Simulation summary

compound & space group & system & theory & remark & result & lab value \\
\hline
Li2Ga & Cmcm & (010) surface, 9.4 Å film & LDA & doubtful & density of states within about 0.2 eV of the Fermi level 0.445 states/eV per atom & - \\
(110) zinc-blende gallium arsenide surface & F-43m, cubic & 4.0 Å thick & PBEsol & - & ionization potential 5.26 eV & ionisation energy 5.47 eV (single crystal, (110) face, cleaved surface, photoelectric yield spectra) \\
(010) orthorhombic indium monosulfide surface & Pnnm, orthorhombic & 10.7 Å thick & PBE & - & surface energy 0.73 J/m2 & - \\
(110) tetragonal Mg$_2$O$_4$SnZn surface & I4mm, tetragonal & 8.7 Å thick & PBEsol & - & surface energy 0.20 J/m2 & - \\
orthorhombic HfSi$_2$Ti & Pmc2$_1$, orthorhombic & - & SevenNet-l3i5 (machine-learned potential) & - & formation energy -0.79 eV/atom & - \\
monoclinic BaCClNS & P2$_1$/m, monoclinic & - & HSE06 & - & calculated band gap 5.20 eV & - \\
(010) monoclinic GePt$_2$Si surface & P2$_1$/m, monoclinic & 3.6 Å thick & PBEsol & - & density of states within about 0.2 eV of the Fermi level 0.608 states/eV per atom & - \\
6H-zinc sulfide & P6$_3$mc, hexagonal & - & LDA & - & calculated band gap 2.08 eV & band gap 3.84 eV (6H) \\
monoclinic CHfN$_5$Nb$_3$Ti$_2$ & Cm, monoclinic & - & PW91 & - & calculated band gap 0.00 eV & - \\
PtNi3Si4 & Pmc21 & neutral Ni-on-Si antisite (site 3 of 4), 32-atom cell, from the pure elements & PBE & - & formation energy 1.05 eV & - \\
rutile GeO2 & P42/mnm & Sb substituting for Ge, 1 in 8 & PBE & doubtful: it includes the strain energy of another functional's geometry & substitution energy 2.60 eV & - \\
(100) orthorhombic Al$_4$As$_5$Ga surface & Imm2, orthorhombic & 6.0 Å thick & HSE06@PBE & - & calculated band gap 0.83 eV & - \\